Simulation summary

Mg at the coincidence interface of Ir(111) with Si-terminated 3C-SiC(111) (one solute atom per 0.77 nm², matched at 4:3 surface cells, rotated by 30°, SiC strained by 1.9% and 1.9%) was studied in GGA-PBEsol (remark: not checked against measurements; an idealized interface, with no sites tried inside the SiC), where its lowest segregation energy, referenced to a substitutional site in bulk Ir (negative values favour segregation) equals -0.65 eV. Within PBEsol ΔSCF on r2SCAN+rVV10 geometries, a C atom (in C9H15Pt; bonded to 3 H and Pt; 4.4 Å above the adsorbate-free surface's top heavy atom; one of 2 alike) of the adsorbed product of the step Pt(MeCp)Me3 → C9H15Pt* + H* (Pt(MeCp)Me3 dissociates at a C-H bond of the ring's methyl) on (111) surface of platinum with 25% of its fcc hollows occupied by oxygen in a 2×2 superstructure (coverage 0.94 per nm²) (remark: not checked against measurements; the program warned about the relaxation's electronic state; the product may have lower forms; a charge-transfer final state, so the main line may lie higher) is found to have a C 1s XPS chemical shift vs. C bonded to 3 H and Pt in gas-phase (MeCp)PtMe3 (adsorbate-free surface work function added) of 0.19 eV. Within PBE0-D3(BJ)//ωB97X-D3(BJ), the gas-phase ion-pair formation e⁻ + AsMe2(NEt2) → AsMe2⁻ + NEt2⁺ (rearranged) + e⁻ (remark: not checked against measurements) is found to have a 0 K thermochemical threshold energy of 6.84 eV. Within r2SCAN+rVV10, the reaction N-H* + Ge(NMe2)4 → N-Ge(NMe2)3* + HNMe2 (first ligand exchange) on β-Si3N4(0001) with 6.0 NH2 and 6.0 NH per nm² (1.50 nm² cell) (remark: so low a frequency is only rough) is found to have a lower limit for the imaginary reaction-coordinate frequency of the activated complex of 56 cm^-1.